First-principles data

rhombohedral Pu2NaBr6 (space group R3) | r2SCAN+rVV10 | n-type DOS effective mass 7.2 m₀ | conduction band effective density of states N_c at 300 K 4.9e+20 cm⁻³ | splitting between the lowest CB and the next like-spin CB 0.16 eV | opposite-spin CB edge relative to the overall CB minimum 1.77 eV | hole density-of-states effective mass 11 m₀ | valence band effective density of states N_v at 300 K 8.8e+20 cm⁻³
tetragonal AgCu6 (space group I4/mmm) | r2SCAN meta-GGA | Cu 3d projected DOS at the Fermi level (states/eV per Cu atom) 0.094 | Ag 4d projected DOS at the Fermi level (states/eV per Ag atom) 0.050